Computed values

Within PET-OMat-S (machine-learned potential), Co substituting for Ni (site 1 of 2) in RhNi3Al4 (P4/mmm) (1 in 12) is found to have a substitution energy of 0.2 eV. A (100)-oriented surface of orthorhombic AuAg₄In (Cmmm, no. 65) (slab thickness = 6.1 Å) was studied in HSE, where its calculated band gap equals 0.0 eV. Within r2SCAN+D3(BJ), P_{Te} (site 4 of 4) in trigonal ordered Hg₀.₁₂₅Zn₀.₈₇₅S₀.₅Te₀.₅ (P3m1, no. 156) (substitution level 1/12) (remark: doubtful) is found to have a net spin moment of the cell of 0.092 μB and a largest spin moment on one atom of 0.025 μB. Within EAM (force field), a (100)-oriented surface of monoclinic Ta₃Mo (C2/m, no. 12) (slab thickness = 4.6 Å) is found to have a surface energy of 2.1 J/m2. Sb_{Si} (site 1 of 3) in breyite (monocalcium silicate) (P1̄, no. 2) (substitution level 1/6) was studied in WC, where its net spin moment of the cell equals 1 μB and its largest spin moment on one atom equals 0.324 μB. A (100)-oriented surface of tetragonal BaCaPt (P4/nmm, no. 129) (slab thickness = 11.8 Å) was studied in MACE-MPA-0 (machine-learned potential), where its surface energy equals 0.4 J/m2. Within PET-OMAD-S (machine-learned potential), tetragonal WPd₈ (I4/mmm, no. 139) is found to have a shear modulus (Hill average) of 74.27 GPa, a Young's modulus (Hill average) of 199.1 GPa, an elastic constant C11 of 321.4 GPa, an elastic constant C12 of 124.3 GPa, an elastic constant C13 of 176.6 GPa and an elastic constant C33 of 275.0 GPa. Within optB88-vdW, monoclinic ordered WGe₀.₅Si₁.₅ (P2₁/m, no. 11) is found to have a density of states within about 0.4 eV of the Fermi level of 0.151 states/eV per atom. tetragonal ordered Mg₀.₂Cd₀.₈O (I4/mmm, no. 139) was studied in r²SCAN, where its formation energy equals -1.5 eV/atom. Within CHGNet 0.3.0 (machine-learned potential), a (110)-oriented surface of monoclinic Ni₂Ge₃O₈ (C2/m, no. 12) (slab thickness = 9.8 Å) is found to have a surface energy of 0.8 J/m2. Within r2SCAN+SOC, Sb_{Mo} in hexagonal MoAl₅ (P6₃22, no. 182) (substitution level 1/8) (remark: doubtful: it includes the strain energy of another functional's geometry) is found to have a substitution energy of 4.6 eV. A two-dimensional structure of rhombohedral Bi₃Te₄ (R3̄m, no. 166) (number of layers: 1) was studied in HSE06+D3(BJ), where its density of states within about 0.2 eV of the Fermi level equals 0.439 states/eV per atom. A neutral Al-on-Fe antisite in FeAlF6 (P-31c) (48-atom cell) was studied in GGA-PBEsol, where its net spin moment of the cell equals 25 μB and its largest spin moment on one atom equals 4.069 μB. Within r²SCAN, BaSrGeAs2 (P21) is found to have an onset of strong absorption (10 per μm) of 1.400 eV, a reflectance at 589 nm of 36.92 %, a refractive index at 589 nm of 3.620, an extinction coefficient at 589 nm of 1.270, a refractive index at 193 nm of 1.420 and an extinction coefficient at 193 nm of 1.954. A (112̄0)-oriented surface of hexagonal Ti₂PtCuAl₂ (P6̄m2, no. 187) (slab thickness = 6.5 Å) was studied in PET-OMAD-S (machine-learned potential), where its surface energy equals 1.9 J/m2. Within HSE, a (101)-oriented surface of tetragonal ordered CoGe₀.₂Si₀.₈ (P4/m, no. 83) (slab thickness = 9.7 Å) is found to have a density of states within about 0.2 eV of the Fermi level of 0.315 states/eV per atom. orthorhombic Zr₃Mn₃Ir₃Si₂Ge (Imm2, no. 44) was studied in GGA-PBEsol, where its volume equals 14 Å³/atom. The (100) surface of Rb2PdSe2 (Immm) (7.6 Å film) was studied in GGA-PBEsol, where its ionization potential equals 2.9 eV. monoclinic SnGe₄C (Cm, no. 8) was studied in r²SCAN, where its lattice constant a equals 12.91 Å, its lattice constant b equals 11.47 Å and its lattice constant c equals 10.98 Å. Ti_{In} in a sheet of InSbSe₃ (substitution level 1/4) was studied in LDA (remark: doubtful), where its net spin moment of the cell equals 0.333 μB and its largest spin moment on one atom equals 0.183 μB. rhombohedral LaPd₃RhHg (R3m, no. 160) was studied in HSE (remark: doubtful: it includes the strain energy of another functional's geometry), where its formation energy equals -0.7 eV/atom. A neutral Mg-on-Sn antisite in Sr2Mg6Sn3 (P31m) (33-atom cell) was studied in r²SCAN, where its mean outward shift of the defect site's first shell of neighbours equals 0.032 Å and its largest shift of a host atom equals 0.171 Å. The (100) surface of Pt2Au (I4/mmm) (7.0 Å film) was studied in GGA-PBEsol, where its mean distance to the nearest neighbour equals 2.660 Å, its distance between the film's outermost nuclei equals 5.797 Å and its shortest distance between two atoms equals 2.584 Å. The (100) surface of Li2MgTiO4 (I-4m2) (10.1 Å film) was studied in r2SCAN+D3(BJ)-ATM, where its electron affinity equals 3.6 eV. Within LDA, SrSbO2Cl (Cmcm) is found to have a bulk modulus of 63 GPa. Within r²SCAN, a (112̄0)-oriented surface of hexagonal ScPdGa (P6̄m2, no. 187) (slab thickness = 8.7 Å) is found to have a mean distance to the nearest neighbour of 2.607 Å, a distance between the film's outermost nuclei of 6.920 Å and a shortest distance between two atoms of 2.471 Å. Oᵢ⁰ in hexagonal Y₁₀Sn₃As₃ (P6̄2m, no. 189) (periodic cell with 32 atoms) was studied in SOGGA11, where its density of states within about 0.4 eV of the Fermi level equals 0.691 states/eV per atom. Within MACE-MPA-0 (machine-learned potential), Ga_{Cu} (site 1 of 2) in kesterite copper zinc tin sulphide (substitution level 1/10) is found to have a substitution energy of 0.1 eV. monoclinic V₁₆SiC₄ (C2/m, no. 12) was studied in HSE, where its density of states within about 0.4 eV of the Fermi level equals 0.482 states/eV per atom. Within r²SCAN, a (101̄0)-oriented surface of hexagonal YAuIn (P6̄2m, no. 189) (slab thickness = 6.6 Å) is found to have a mean distance to the nearest neighbour of 2.883 Å, a distance between the film's outermost nuclei of 4.973 Å and a shortest distance between two atoms of 2.824 Å. Within GGA-PBEsol, Sr_{Ba}⁰ in cubic Ba₆Sr₂Pd (Fm3̄m, no. 225) (periodic cell with 36 atoms) is found to have a calculated gap between filled and empty levels of 0.000 eV. Within PBEsol+SOC, tetragonal FePd₂Cu (I4/mmm, no. 139) is found to have a density of states within about 0.2 eV of the Fermi level of 0.490 states/eV per atom, a largest spin moment on one atom of 3.141 μB and a largest orbital moment on one atom, in size of 0.068 μB.